DFT results

Q: What does RPBE give for a single Cu atom adsorbed at an A-type, square-microfaceted step of Ir(111) (remark: the same calculation in r2SCAN+rVV10 missed its lab check on metal adatoms)?
A: The adsorption energy at the base of the step, with respect to an isolated atom (negative means binding) is -3.541 eV.

Task: estimate the PBEsol result for a single Ru adatom at an A step (with a square microfacet), with Ag in every third site of its edge, of Ru(0001) (remark: the same calculation in r2SCAN+rVV10 missed its lab check on metal adatoms; the adatom is metastable, as it's lower once it enters or rearranges the surface; the added element's arrangement is assumed).
Answer: adsorption energy at the base of the step, with respect to an isolated atom (negative means binding) -7.424 eV

Task: estimate the RPBE result for a single Ag adatom at a close-packed step of W(110) (remark: the same calculation in r2SCAN+rVV10 missed its lab check on metal adatoms).
Answer: adsorption energy at the base of the step, with respect to an isolated atom (negative means binding) -2.548 eV

Task: estimate the RPBE result for a single Co adatom at a B step (with a triangular microfacet) of Al(111) (remark: the same calculation in r2SCAN+rVV10 missed its lab check on metal adatoms; the adatom is metastable, as it's lower once it enters or rearranges the surface).
Answer: adsorption energy at the base of the step, with respect to an isolated atom (negative means binding) -4.281 eV

Task: estimate the PBEsol result for one adsorbed Rh atom at a B-type step (triangular microfacet) of Rh(111) with an alternating Rh–In step edge (remark: the same calculation in r2SCAN+rVV10 missed its lab check on metal adatoms; the adatom is metastable, as it's lower once it enters or rearranges the surface; the added element's arrangement is assumed).
Answer: adsorption energy at the base of the step, with respect to an isolated atom (negative means binding) -5.893 eV

Task: estimate the RPBE result for a single Ir adatom at an A step (with a square microfacet) of Cu(111) (remark: the same calculation in r2SCAN+rVV10 missed its lab check on metal adatoms; the adatom is metastable, as it's lower once it enters or rearranges the surface).
Answer: adsorption energy at the base of the step, with respect to an isolated atom (negative means binding) -4.841 eV

Task: estimate the r2SCAN+rVV10 result for an isolated Ru adatom at the B-type step (triangular microfacet) on Pt(111) (remark: this method missed its lab check on metal adatoms; the slab's magnetism may be an artefact).
Answer: adsorption energy at the base of the step, with respect to an isolated atom (negative means binding) -5.619 eV

Task: estimate the RPBE result for a single Sb adatom at a close-packed step of Mo(110) (remark: not checked against measurements).
Answer: adsorption energy at the base of the step, with respect to an isolated atom (negative means binding) -4.533 eV